First-principles data

crystal  space group  method  result
CaRh4Sn2Y  P-6m2  r²SCAN  unscreened plasma energy of free electrons 3.98 eV; least unscreened plasma energy over polarisations 2.17 eV; lowest plasmon 12.55 eV; plasmonic quality −ε1/ε2 at 633 nm 0.35; sunlight absorbed by an opaque piece 40 %; daylight through a 10 nm film 31 %
AtLiNi2O6  R3  r2SCAN+U  sizes of spin moments (with spin-orbit coupling, Ni) 1.67 μB
AgRh2Te4  Fd-3m  r2SCAN+rVV10  interband ε2 (3 eV) 11; interband ε2 (5 eV) 5.6
FeTaTe2  Cm  r2SCAN+rVV10  formation energy -0.22 eV/atom